Simulation summary

With DFT-PBEsol, we obtain for ordered YGa0.5Al1.5N3 (Cm) a directional harmonic mean hole mass ⟨1/mh*⟩⁻¹ of 1.371 m₀.